Within r²SCAN, ZrTa$_2$C (P6$_3$/mmc) (NSP calculation) is found to have a formation energy per atom of -0.37 eV per atom. La$_2$ZnRhSe$_6$ (P1) was studied in r2SCAN+rVV10, where its V/N equals 24.0 Å³/atom. Within r²SCAN, orthorhombic GeS is found to have a formation energy per atom of -0.26 eV per atom. Experiment gives GeS (Pnma) a formation enthalpy of -69 kJ/mol (298 K). Within r²SCAN, Ba6Si (P-62m) is found to have a V/N of 53.9 Å³/atom. Within r²SCAN, Hf$_3$Fe$_6$H$_8$ (I4$_1$/a) is found to have a calculated density of 9.37 g/cm³, a formation energy ΔE$_{cp}$ relative to the most competing phases of 134 meV per atom, an E$_{coh}$ per atom of 4.04 eV per atom and a N(E$_F$) of 0.37 per eV per atom. Within r2SCAN+rVV10, MnCoAsF (P21/c) is found to have a V/N of 14.1 Å³/atom. Within HSE, BaGeO$_2$ (P$\bar{1}$) is found to have a formation energy per atom of -2.16 eV per atom. CuTiO$_3$ (Cc) was studied in r2SCAN+U, where its calculated density equals 5.16 g/cm³ and its formation energy ΔE$_{cp}$ relative to the most competing phases equals 89 meV per atom. Hf$_2$W$_7$Bi (P4/mmm) was studied in r²SCAN, where its theoretical energy band gap equals 0.00 eV. Cu7MgRh6O14 (P-1) was studied in r²SCAN, where its bulk modulus K equals 172 GPa. KAg5Te3 (P42/mnm) was studied in r2SCAN+rVV10, where its formation energy per atom equals -0.31 eV per atom. Na$_2$RaSiO$_4$ (I$\bar{4}$2m) was studied in r²SCAN (remark: the crystal is unstable), where its energy released on reaction with ice equals 1.02 eV per molecule. Within r²SCAN, VCrMn$_4$Co$_6$B$_6$ (Pmm2) is found to have a formation energy per atom of -0.37 eV per atom. LaNbF7 (P-1) was studied in r2SCAN+rVV10, where its V/N equals 12.6 Å³/atom. Nb$_2$VMn$_6$ (P1) was studied in r²SCAN, where its bulk modulus K equals 96 GPa. Cs2KAs (F-43m) was studied in HSE, where its theoretical energy band gap equals 1.35 eV.